Simulation summary

r²SCAN+rVV10 predicts that an Al atom (in C2H6Al; bonded to 2 C, and to 2 Ge of the surface) of the adsorbed product of the step AlMe3 → AlMe2* + Me* on bare Ge(100) slab with p(2×2) dimer buckling (θ = 0.78 nm⁻²) (remark: the product may have lower forms) has a bond length Al-C of 1.96 Å, a shortest bond length Al-Ge (to the surface) of 2.60 Å, a longest bond length Al-Ge (to the surface) of 2.71 Å and a height above the adsorbate-free surface's top heavy atom of 1.6 Å.